DFT results

HSE06 + Boltzmann transport with a constant mean free path run on cubic GaSc3C (Pm-3m, #221), r2SCAN-relaxed structure (remark: not checked against measurements; its Fermi surface is small, so slight doping could change this greatly) finished: orbital MR (B ⊥ I, Bλ = 100 T nm, three-axis average) = 5.4 %, orbital MR (B ⊥ I, Bλ = 1000 T nm, three-axis average) = 220 %, three-axis-averaged longitudinal orbital magnetoresistance at Bλ = 100 T·nm = 1.2 %, three-axis-averaged longitudinal orbital magnetoresistance at Bλ = 1000 T·nm = 11 %